Calculated properties

Calculations on Li2ScRhO4 [P2/m] with WC yield a hole conductivity effective mass (directional harmonic mean) of 1.967 m0.
With r2SCAN+D3(BJ), we obtain for Al2SeS [Cm] a hole conductivity effective mass (directional harmonic mean) of 0.513 m0.
Calculations on Ga3BN2P2 [P-4m2] with PBEsol (remark: doubtful: the gap is so narrow that the bands may be inverted) yield a hole conductivity effective mass (directional harmonic mean) of 0.216 m0.
With HSE06, we obtain for Cd2Hg2SSe2Te [C2] a hole conductivity effective mass (directional harmonic mean) of 0.161 m0 and an E_mix (ref. Cd4SSe2Te and Hg4SSe2Te, both I-42m) of 1.188 meV/atom.
With LDA, we obtain for MgZn4Te5 [I-4m2] a hole conductivity effective mass (directional harmonic mean) of 0.223 m0.
Calculations on Na2Sb2STe2Se [P1] with PBEsol (remark: doubtful: the gap is so narrow that the bands may be inverted) yield a hole conductivity effective mass (directional harmonic mean) of 0.119 m0.
Calculations on GeSi4C5 [P3m1] with PBEsol yield a hole conductivity effective mass (directional harmonic mean) of 0.567 m0, a VRH shear modulus G of 177.9 GPa, a VRH Young's modulus of 418.2 GPa, an elastic tensor component C11 of 481.4 GPa and an elastic tensor component C12 of 105.2 GPa.
With mBJ, we obtain for SnGe4SiN8 [R3m] a hole conductivity effective mass (directional harmonic mean) of 0.859 m0.
With r2SCAN+D3(BJ), we obtain for Bi4Te4SeS [P2/m] a hole conductivity effective mass (directional harmonic mean) of 0.195 m0, an ω_max(Γ) of the simulation cell of 184.3 cm^-1 and an E_mix (ref. Bi2Te2Se and Bi2Te2S, both R-3m) of 2.276 meV/atom.
With r2SCAN, we obtain for Na2Li2SrP2 [R-3m] (remark: doubtful) a hole conductivity effective mass (directional harmonic mean) of 0.489 m0.
Calculations on Be2Cl3I [Cm] with rVV10 (remark: doubtful) yield a hole conductivity effective mass (directional harmonic mean) of 3.313 m0.
With r2SCAN+D3(BJ)-ATM, we obtain for YScF6 [Fm-3m] (remark: doubtful) a hole conductivity effective mass (directional harmonic mean) of 3.998 m0.
Calculations on Ga3AlP2Bi2 [Amm2] with TASK (remark: doubtful: the gap is so narrow that the bands may be inverted) yield a hole conductivity effective mass (directional harmonic mean) of 0.059 m0.
Calculations on Mg2Cd4S3Se3 [Cm] with PBEsol yield a hole conductivity effective mass (directional harmonic mean) of 0.557 m0, a VRH shear modulus G of 37.67 GPa, a VRH Young's modulus of 96.21 GPa, an isotropic Poisson ratio (VRH) of 0.277 and an isotropic aggregate VP of 4.646 km s⁻¹.
Calculations on RbAg3Te2 [P-3m1] with PBEsol+D3(BJ)+SOC yield a hole conductivity effective mass (directional harmonic mean) of 0.445 m0.
With PBEsol, we obtain for BaAu2TiTe4 [I222] a hole conductivity effective mass (directional harmonic mean) of 0.268 m0.
Calculations on In3GaAl2P2As4 [P1] with LDA yield a hole conductivity effective mass (directional harmonic mean) of 0.139 m0 and an E_mix (ref. Ga2AlPAs2 and In2AlPAs2, both Cm) of 4.104 meV/atom.
With r2SCAN+D3(BJ)-ATM, we obtain for Hf2SnS4Se2 [P-3m1] a hole conductivity effective mass (directional harmonic mean) of 0.555 m0.
With EV93, we obtain for MgP2O6 [P-31m] a hole conductivity effective mass (directional harmonic mean) of 2.666 m0.
With HSE12s, we obtain for Sr2RuGaO6 [Fm-3m] (remark: not the ground state) a hole conductivity effective mass (directional harmonic mean) of 1.849 m0 and a highest spin magnetic moment among all atomic sites of 1.882 Bohr magnetons.
With PBEsol, we obtain for BeZnS2 [P-4m2] a hole conductivity effective mass (directional harmonic mean) of 0.433 m0, a VRH shear modulus G of 46.60 GPa, a VRH Young's modulus of 118.8 GPa, an elastic tensor component C11 of 157.2 GPa and an elastic tensor component C12 of 36.13 GPa.
Calculations on CdBeZn2S4 [R3m] with PBEsol yield a hole conductivity effective mass (directional harmonic mean) of 0.514 m0, a VRH shear modulus G of 30.41 GPa, a VRH Young's modulus of 80.39 GPa, an elastic tensor component C11 of 115.5 GPa and an elastic tensor component C12 of 50.63 GPa.
Calculations on Sr2F2ClBr [P4mm] with PBEsol (remark: doubtful) yield a hole conductivity effective mass (directional harmonic mean) of 1.302 m0.
With LDA, we obtain for SbInO3 [Pnma] a hole conductivity effective mass (directional harmonic mean) of 1.517 m0.
With HLE17, we obtain for Ba2ZrPdO6 [Fm-3m] (remark: doubtful) a hole conductivity effective mass (directional harmonic mean) of 3.486 m0.
Calculations on KN3 [R-3m] with r2SCAN yield a hole conductivity effective mass (directional harmonic mean) of 2.340 m0.
Calculations on Cd6S5Se [P31m] with mBEEF yield a hole conductivity effective mass (directional harmonic mean) of 0.451 m0.
With r2SCAN, we obtain for B2CTe [I-42d] a hole conductivity effective mass (directional harmonic mean) of 0.372 m0, a VRH shear modulus G of 149.8 GPa, a VRH Young's modulus of 347.3 GPa, an elastic tensor component C11 of 350.1 GPa and an elastic tensor component C12 of 54.20 GPa.
Calculations on LaGe2TaO8 [I-4] with PBEsol yield a hole conductivity effective mass (directional harmonic mean) of 1.361 m0, a VRH shear modulus G of 64.24 GPa, a VRH Young's modulus of 173.6 GPa, an elastic tensor component C11 of 327.9 GPa and an elastic tensor component C12 of 168.5 GPa.
With r2SCAN, we obtain for BeAl2Te3Se [P1] (remark: doubtful) a hole conductivity effective mass (directional harmonic mean) of 0.539 m0.
With HSE06, we obtain for Hg3ZnSeS2Te [Cm] a hole conductivity effective mass (directional harmonic mean) of 0.155 m0 and an E_mix (ref. Hg3ZnS3Te and Hg3ZnSe3Te, both R3m) of 2.490 meV/atom.
With PBEsol, we obtain for Mg3Zn2SeTe4 [R3m] a hole conductivity effective mass (directional harmonic mean) of 0.331 m0.